First-principles data

1. Co (cobalt metal) (#194), (0001) cleavage through a layer of substitutional Te on Co sites, Te areal density 4.78 nm⁻², i.e. 1 per 4 in-plane primitive cells, uncharged cell, interlayer spacing 1.98 Å at the cut: r2SCAN on rescaled PBEsol geometries (remark: not checked against measurements) rigid ΔW_sep per Te atom (doped minus pure crystal) -1.93 eV, maximum traction under rigid separation (estimated at the PBEsol peak-traction opening) 24.0 GPa, relative shift of the maximum traction from the pure-crystal value, estimated at the opening of maximum traction in PBEsol -30.7 %